Computed values

## ordered Cs0.5K0.5LaO2 in Pm, monoclinic
DFT-PBEsol results
mass per unit volume: 5.42 g/cm^3

## calcium tellurate in Pbcn, orthorhombic
DFT (r2SCAN) results
m*_DOS,e: 0.57 m₀
lightest principal electron mass: 0.51 m₀
largest principal value of the conduction-band effective mass tensor: 0.77 m₀
vertical energy gap from the conduction band edge to the next band up: 0.78 eV
DOS effective mass md* for holes: 6.03 m₀
mh* along the lightest direction: 2.58 m₀

## K2SnSe3 in Pnma, orthorhombic
r²SCAN+rVV10 results
cell volume per atom: 31.2 Å^3/atom

## Lu2OsCl2 in R-3m, no spin
vdW-DF3-opt2 results
cell volume per atom: 21.9 Å^3/atom

## EuCl9 in P1, triclinic
r²SCAN+rVV10 results
mass per unit volume: 2.83 g/cm^3
energy above the lowest-energy combination of other phases: 65 meV/atom
atomization energy per atom: 2.44 eV atom⁻¹
density of states at the Fermi level: 0.40 per eV per atom

## ordered MoSe1.5S0.5 in P3m1, trigonal
r²SCAN+D4 results
net magnetic moment μ: 0.00 μB per atom

## Ac2O3 in P-3m1
DFT (r2SCAN) results
r2SCAN electronic dielectric constant: 4.19

## bismuth triiodide in Cmcm, orthorhombic
r²SCAN+rVV10 results
mass per unit volume: 6.13 g/cm^3
atomization energy per atom: 2.17 eV atom⁻¹
measured: BiI3 (R-3): cohesive energy = 1.62 eV per atom (heats of formation); BiI3 (hexagonal, R-3): density = 5.78 g/cm³ (298 K)